Formula; Symmetry; Functional; Calculated band-gap energy [eV]
PdAlSn; F-43m; HSE03; 0.00
SnGeC₂; Cmmm, No. 65; HSE06; 2.53